Calculated properties

| Crystal | System | Functional | Remark | Result |
|---|---|---|---|---|
| CH4 adsorbed on Al-terminated θ-CuAl2(001) | - | r2SCAN+rVV10//rev-vdW-DF2 | the same calculation in rev-vdW-DF2 missed its lab check | adsorption energy (negative if bound) -0.12 eV |
| amorphous multicomponent oxide with In, Ga and Zn cations in a mole ratio of 2:1:1 | In atom (bonded to 5 O at 2.04 to 2.45 Å), quenched, defect-free, sample ID 3 | HSE06 on r2SCAN geometries | such values missed their lab check, which had only other elements; a learned potential made the glass; the sign means little, as η is near 1 | quadrupole coupling C_Q of ¹¹⁵In -203 MHz |